Simulation summary

Crystal	Symmetry	System	Method	Result
SnSi3CGe3	R3m	Ga substituting for Sn, 1 in 4	LDA	substitution energy -0.04 eV
HfPd2Ag	P4/mmm	Sc substituting for Hf, 1 in 8	rev-vdW-DF2	density of states within about 0.4 eV of the Fermi level 0.345 states/eV per atom
SiSSe	#65	-	HSE06+D3(BJ)	calculated widest gap near the Fermi level 3.080 eV; calculated gap between filled and empty levels 3.080 eV
Fe3Pt2Pd	-	(101)-cut slab, thickness ≈ 10 Å, indexed as {301} in the underlying tetragonal cell	PBEsol	lattice constant a 2.684 Å; lattice constant b 11.44 Å; mean distance to the nearest neighbour 2.559 Å; height between the outermost atoms 9.379 Å